formula & space group & case & method & ionisation energy [eV] & measured \\
\hline
SnO & Pmn21 & sheet, 4 layers & PBE+D3(BJ) & 4.89 & SnO (P4/nmm): ionisation energy = 4.65 eV (film, p-type, measured in air, photoelectron spectroscopy in air) \\